Computed values

a C dangling bond (backed by three Si, a C adatom over a second-layer C) with P in place of the C near the interface of SiO2 on the polar faces of 4H-SiC, 0.4 Å into the amorphous SiO2 from interface 1, the Si face, (0001), of 4H-SiC against SiO2 by HISS (remark: one site in one model; one charge is only metastable; the same calculation in HSE06 missed its lab check) → (0/-1) charge transition level above the VBM of 4H-SiC 4.05 eV, (-1/-2) charge transition level above the VBM of 4H-SiC 4.25 eV